Calculated properties

With rev-vdW-DF2, we obtain for RhH(CO)4 adsorbed on Rh(111) precovered with 9.9 H per nm² (1.01 nm² cell) (remark: an adsorbed state may be short-lived; it may split as it lands) a net Bader charge on the adsorbate of -0.37 e, a work function change on adsorption of 0.47 eV and a highest harmonic wavenumber of the adsorbate of 2050 cm-1.

With r2SCAN+rVV10, we obtain for GeH4 adsorbed on hydroxylated wurtzite ZnO(10-10), with 3.0 terminal OH, 3.0 bridging OH and 3.0 H2O per nm² (coverage 0.75 per nm², intact) a net Bader charge on the adsorbate of 0.01 e and a vacuum level shift on adsorption of -0.01 eV.

Calculations on MoO2Cl2* on Mo3Si(110) (Si-terminated) with 5.9 I per nm² pre-adsorbed (surface cell area 1.35 nm²) with rev-vdW-DF2 yield a net Bader charge on the adsorbate of -1.67 e, a work function change on adsorption of 0.43 eV and a highest harmonic wavenumber of the adsorbate of 718 cm-1.

With rev-vdW-DF2, we obtain for Si2Cl6 adsorbed on Ni/Si-terminated NiSi(111) precovered with 1.9 dmap per nm² (1.54 nm² cell, dmap: 1-dimethylamino-2-propoxide) (remark: the layer has a lower arrangement that the search missed) a net Bader charge on the adsorbate of -0.04 e, a work function change on adsorption of 0.25 eV and a highest harmonic wavenumber of the adsorbate of 587 cm-1.

With rev-vdW-DF2, we obtain for SiH3SiHSiH3 adsorbed on the F-precovered (14.5 nm⁻²), Si-terminated (112) surface of tetragonal MoSi2 (surface cell area 1.24 nm²) (remark: the surface itself rearranges; the layer rearranges into a higher form than its reference, and a lower one may exist; the layer has a lower arrangement that the search missed; may include a further rebuilding of the surface) a net Bader charge on the adsorbate of 0.36 e, a work function change on adsorption of -0.72 eV and a highest harmonic wavenumber of the adsorbate of 2205 cm-1.

Calculations on Ru(cymene)(chd) adsorbed on Ru(10-15) precovered with 5.9 O per nm² (1.69 nm² cell, chd: 1,3-cyclohexadiene, cymene: p-cymene) with rev-vdW-DF2 (remark: the layer rearranges into a higher form than its reference, and a lower one may exist; an adsorbate's ring lies on the surface, and has nearly left its metal; an adsorbed state may be short-lived; it may split as it lands; the search may have missed a lower arrangement of the layer) yield a net Bader charge on the adsorbate of -0.18 e.

Calculations on AlCl3* on RuAl(100) (Al-terminated) with 16.7 O per nm² pre-adsorbed (surface cell area 1.07 nm²) with rev-vdW-DF2 (remark: the surface itself rearranges; the layer rearranges into a lower form than its reference; it may split as it lands; the layer has a lower arrangement that the search missed) yield a net Bader charge on the adsorbate of 0.03 e, a work function change on adsorption of 0.12 eV and a highest harmonic wavenumber of the adsorbate of 588 cm-1.

With rev-vdW-DF2, we obtain for CH3NCH2* on Si-terminated NbSi2(10-12) precovered with 13.7 Si*/nm² (surface cell area 1.53 nm²) (remark: the surface itself rearranges; the layer rearranges into a lower form than its reference) a net Bader charge on the adsorbate of -1.36 e, a work function change on adsorption of -0.27 eV and a highest harmonic wavenumber of the adsorbate of 2990 cm-1.

With rev-vdW-DF2, we obtain for atomic H adsorbed on Co/Si-terminated CoSi(100) precovered with 0.6 iPr-dad per nm² (1.56 nm² cell, iPr-dad: 1,4-diisopropyl-1,4-diazabutadiene) a net Bader charge on the adsorbate of -0.21 e, a work function change on adsorption of 0.08 eV and a highest harmonic wavenumber of the adsorbate of 1885 cm-1.

Calculations on adsorbed SF6 on hydroxylated bixbyite-type In2O3(111), 3.4 bridging OH/nm² (adsorbed without dissociation, 0.56/nm²) with r2SCAN+rVV10 yield a net Bader charge on the adsorbate of -0.04 e and a vacuum level shift on adsorption of -0.08 eV.

Calculations on Al(CH3)3* on Al3Ta(110) (Al-terminated) with 15.1 F per nm² pre-adsorbed (surface cell area 1.4 nm²) with rev-vdW-DF2 (remark: the surface itself rearranges; the layer rearranges into a lower form than its reference; the layer has a lower arrangement that the search missed; the search may have missed a lower arrangement of the layer; may include a further rebuilding of the surface) yield a net Bader charge on the adsorbate of 0.16 e, a work function change on adsorption of -0.80 eV and a highest harmonic wavenumber of the adsorbate of 3102 cm-1.

With rev-vdW-DF2, we obtain for CH4 adsorbed on Ir(211) with a precoverage of 8.2 CH3 nm⁻² (surface cell area 1.09 nm²) a net Bader charge on the adsorbate of 0.00 e, a work function change on adsorption of -0.02 eV and a highest harmonic wavenumber of the adsorbate of 3058 cm-1.